First-principles data

Crystal, Space group, System, Theory, Remark, Nuclear quadrupole coupling constant C_Q of ⁴⁷Ti [MHz]
monoclinic ZrO2, "P21/c, no. 14", "complex formed by a substitutional C impurity at the O site and a substitutional Ti impurity at the Zr site, charge +1, spin 1/2, on the O site with 3 Zr at a mean 2.09 Å, about C1 symmetry, nucleus: Ti with 1 C at 1.97 Å and 6 O at 1.98 to 2.28 Å, part of the defect, 1.97 Å from the atom with the most spin", r2SCAN on HSE06 geometries, "not checked against measurements; this charge is never the stable one; the sign means little, as η is near 1", 31.1
anatase TiO2, -, "substitutional Ni impurity at the Ti site, charge +2, spin 1, about C2 symmetry, nucleus: Ti with 6 O at 1.81 to 2.16 Å, 2.16 Å from the atom with the most spin, mean of 2 alike", r2SCAN on HSE06 geometries, "not checked against measurements; a lower, rearranged state exists", 30.3
HfO2, "Pca21, no. 29", "complex formed by a substitutional Ti impurity at the Hf site and a substitutional Zr impurity at the Hf site, charge +1, spin 1/2, about C1 symmetry, nucleus: Ti with 7 O at 1.88 to 2.27 Å, part of the defect, 2.15 Å from the atom with the most spin", PBEsol on HSE06 geometries, "not checked against measurements; a lower, rearranged state exists; the electron may be partly the host's own", 30.3
B1 MgO, -, "complex formed by a substitutional B impurity at the Mg site and a substitutional Ti impurity at the Mg site, charge +1, spin 1, about C1 symmetry, nucleus: Ti with 6 O at 2.08 to 2.25 Å, part of the defect and with the most spin", r2SCAN on HSE06 geometries, not checked against measurements, -19.9
tetragonal SrTiO3, "I4/mcm, no. 140", "substitutional Co impurity at the Ti site, charge -2, spin 3/2, about Ci symmetry, nucleus: Ti with 6 O at 1.81 to 2.05 Å, 3.86 Å from the atom with the most spin, mean of 4 alike", PBEsol on HSE06 geometries, not checked against measurements; some of the distortion may be the host's own, -17.8
wurtzite AlN, "P63mc, no. 186", "complex formed by a substitutional Li impurity at the Al site and a substitutional Ti impurity at the Al site, charge 0, spin 1/2, about Cs symmetry, nucleus: Ti with 4 N at 1.84 to 1.93 Å, part of the defect, 4.97 Å from the atom with the most spin", DD-PBE0 on HSE06 geometries, not checked against measurements, -12.8
4H-SiC, -, "complex formed by a substitutional F impurity at the C site and a substitutional Ti impurity at the Si site, 4H polytype, charge 0, spin 1/2, on the hexagonal site of Si and the quasi-cubic site of C, about Cs symmetry, nucleus: Ti with 3 C at 1.99 to 2.08 Å and 1 F at 2.02 Å, part of the defect and with the most spin", r2SCAN on HSE06 geometries, not checked against measurements, 23.2
zinc-blende GaAs, -, "substitutional Ti impurity at the Ga site, charge 0, spin 1/2, about D2d symmetry, nucleus: Ti with 4 As at 2.51 to 2.52 Å, part of the defect and with the most spin", PBEsol on HSE06 geometries, not checked against measurements; a mean over unlike nuclei or directions; another electronic state than HSE06's, -8.71